| compound | system | functional | kinetic energy of H along the surface normal at t = 2.13 fs [eV] | kinetic energy of H along the surface normal at t = 4.97 fs [eV] | kinetic energy of H along the surface normal at t = 9.29 fs [eV] | kinetic energy of H along the surface normal at t = 15.43 fs [eV] | kinetic energy of H along the surface normal at t = 23.41 fs [eV] | kinetic energy of H along the surface normal at t = 33.91 fs [eV] |
|---|---|---|---|---|---|---|---|---|
| clean Si(100)-p(2×2) (buckled dimers) + 6.8 HF/nm² | recoil ejection of H from the surface, outward normal impulse on the hydrogen atom, bound to 1 surface silicon atom and recessed 1.88 Å from the highest atom, recoil energy 3.729 eV, one trajectory in a 1.18 nm² cell at 0 K | r2SCAN molecular dynamics | 2.59 | 1.10 | 0.48 | 0.23 | 0.15 | 0.13 |